First-principles data

tetragonal Ni2GaAl intermetallic (P4/mmm, No. 123) by PET-OMat-S (machine-learned potential) → atomic volume 12 Å³/atom
tetragonal AgBaFSe (P4/nmm, No. 129), +2% uniaxial strain along [100] by M06-SX → calculated bandgap energy 2.3 eV